DFT results

γ-InSe (R3m), sheet, 2 layers by PBE0@PBE => calculated lowest direct bandgap 2.312 eV; vs measured: bulk InSe (rhombohedral, R3m): smallest direct gap = 1.35 eV
bismuth pentafluoride (No. 87) by DFT-HSE06 => calculated band gap Eg 3.94 eV
Al1 As1 In2 P2 (No. 8) by r2SCAN+D3(BJ) (remark: doubtful: it includes the strain energy of another functional's geometry) => E_f -0.44 eV per atom
Co1 Ir1 Si2 (No. 4) by DFT-PBEsol (remark: without LO-TO splitting) => top zone-centre optical mode 423 1/cm
ordered Hf0.5Ti0.5O2 (No. 7), (010) facet, d_slab = 5.0 Å by DFT-PBEsol => EA 4.60 eV
Mg1 Ni1 (No. 221), (110) facet, d_slab = 6.4 Å by DFT-PBE (remark: doubtful: it includes the strain energy of another functional's geometry) => surface energy σ 1.24 J m-2
Bi2 Cl1 Gd1 O4 (No. 123) by DFT-PBEsol => net magnetic moment μ 0.88 Bohr magnetons per atom
Bi2SbTe3 (P3m1), neutral Te vacancy (site 3 of 6), 36-atom cell by PBE+D3(BJ) => mean outward relaxation of the nearest neighbours around the defect -0.184 angstrom, displacement d_max of the most displaced host atom 0.299 angstrom